At the rev-vdW-DF2 level, ruthenium cluster (6 atoms) on SiO₂ (α-cristobalite, (101) surface, 4.9 NH₂ per nm²) (lowest form found, unreacted with the surface) (remark: the same calculation in r2SCAN+rVV10 missed its lab check; may include a change of the surface itself; an atom lies within the surface; includes the cost of raising sunken adatoms to the surface; the surface is metastable, as it has a lower form) shows an energy gain per atom on clustering of isolated adatoms (positive if clustering is favourable) of 1.88 eV and a dissociation energy for loss of one atom as an isolated adatom of 3.02 eV.